DFT results

According to HSE06+SOC, the In0.3125Al0.4375Ga0.25As0.8125Sb0.1875–InxGa1−xAs (x = 0.5) heterointerface (substrate: InP(001)) has a conduction band offset Ec(In0.5Ga0.5As) − Ec(In0.3125Al0.4375Ga0.25As0.8125Sb0.1875) of -0.529 eV, a valence band offset Ev(In0.3125Al0.4375Ga0.25As0.8125Sb0.1875) − Ev(In0.5Ga0.5As) of -0.018 eV, a calculated band gap of In0.3125Al0.4375Ga0.25As0.8125Sb0.1875 of 1.199 eV and a calculated band gap of In0.5Ga0.5As of 0.652 eV.

At the DFT-r2SCAN level, the NiTa/amorphous ZrO2 interface (remark: a learned potential made the glass; this method failed a lab check: effective work function on HfO₂) shows an EWF of 3.976 eV.

According to DFT-r2SCAN, P_Si substitutional impurity at the HfSi2(010)∥Si(001) interface (1.69×10¹⁴ per cm²) (remark: an idealized interface; this method failed its lab check) has an electron Schottky barrier height of 0.10 eV and a Schottky barrier height for holes of 0.68 eV.

At the r²SCAN+rVV10 level, the HfO2(100) (Pca21)/cubic NbN(100) interface (remark: this method missed its lab check) shows an out-of-plane static εr of the film of 18.6.